We ran r2SCAN on BaBi2O6 (P-31m) (remark: without LO-TO splitting) and found that its highest phonon wavenumber at q = 0 (without LO–TO splitting) is 574 1/cm.

When Cu$_3$TaS$_3$Te (#160) is calculated with r2SCAN (remark: without LO-TO splitting), the highest phonon wavenumber at q = 0 (without LO–TO splitting) is 417 1/cm.